Simulation summary

Calculations on Ti4AlN2S (P-6m2) (on the lattice of Ti4AlC2S) with HSE06 yield a density of states N(E) averaged over approximately EF ± 0.2 eV of 0.417 states/eV per atom.
Calculations on LaScCu₂O₄ (P-3m1) with mBEEF (remark: doubtful) yield an effective mass of electrons of 1.38 m₀.
With r²SCAN+rVV10, we obtain for Cu₂Ni₃Sn₂ (R-3m) (at the lattice parameters of Au₂Ni₃Sn₂) a density of states N(E) averaged over approximately EF ± 0.2 eV of 0.491 states/eV per atom.
Calculations on Pt3Au2 (P-3m1) with LDA yield a density of states N(E) averaged over approximately EF ± 0.2 eV of 0.966 states/eV per atom.
Calculations on YRuIr (Imma) ((001) plane strained biaxially by -1.5%) with r²SCAN+SOC yield a density of states N(E) averaged over approximately EF ± 0.2 eV of 0.918 states/eV per atom, a total energy per atom referenced to zero strain of 5.518 meV per atom and a mean in-plane stress σ∥ (positive = tensile) of -3.288 GPa.
With MACE-MPA-0 (machine-learned potential), we obtain for ZrCo2P2 (P-3m1) (remark: without LO-TO splitting) a highest Γ-point phonon frequency of 374 cm^-1.
Calculations on TaRu₂Cu (I-4m2) (at the lattice parameters of TaRu₂Pt) with LDA yield a density of states N(E) averaged over approximately EF ± 0.2 eV of 1.436 states/eV per atom, a mean carrier speed at the Fermi energy of 2.007 10⁵ m/s and a largest on-site spin moment of 0.000 Bohr magnetons.
With PBEsol, we obtain for Mg₃ZnSi₂O₈ (Cm) (uniaxial strain ε = +1% along [001]) a volume of 8.8 A^3/atom.